{"formula": "rutile germanium oxide", "sg": "P4_2/mnm", "case": "Mo_Ge, charge 0, spin 1, about D2h symmetry", "xc": "DD-PBE0 on HSE06 geometries", "N↑ − N↓ summed over all Ge atoms [electrons]": 0.07, "N↑ − N↓ summed over all Mo atoms [electrons]": 1.57, "N↑ − N↓ summed over all O atoms [electrons]": 0.36}
{"formula": "elemental silicon-I", "case": "Ge_Si–S_Si complex, charge +1, spin 1/2, about C3v symmetry", "xc": "PBEsol on HSE06 geometries", "N↑ − N↓ summed over all Ge atoms [electrons]": 0.23, "N↑ − N↓ summed over all S atoms [electrons]": 0.05, "N↑ − N↓ summed over all Si atoms [electrons]": 0.72}